Computed values

At the transition-state theory on rev-vdW-DF2//r²SCAN+rVV10 (no better than guessing on published processes) level, the initial uptake of (2,4-dimethylpentadienyl)(ethylcyclopentadienyl)ruthenium after the inhibitor bis(dimethylamino)dimethylsilane (100 Pa; a full layer wherever it stays) on Ru(0001) (bare) versus SiOCH, represented by methylated amorphous SiO₂ with 2.8 Si–CH₃ and 1.4 OH per nm² (10 Pa precursor partial pressure) (remark: this method missed its lab check on sticking probabilities; first steps on ideal surfaces, not a film's selectivity; one patch of a glass that a learned potential made; the slab may have a lower form; this approach missed its lab check on selectivity; uptake on Ru(0001) may be too high; uptake on SiOCH is rough) shows a log10 of the uptake rate ratio of Ru(0001) to SiOCH at 150 °C of 13.3, a log10 of the uptake rate ratio of Ru(0001) to SiOCH at 250 °C of 9.8 and a log10 of the uptake rate ratio of Ru(0001) to SiOCH at 350 °C of 8.0.